Crystal & Symmetry & Theory & Mean distance from Rb to its 9 nearest neighbours [Å] \\
\hline
Pb2RbCsBr6 & Pmn21 & r²SCAN & 3.667 \\
CsRbPb2I6 & Pmn21 & GGA-PBEsol & 3.850 \\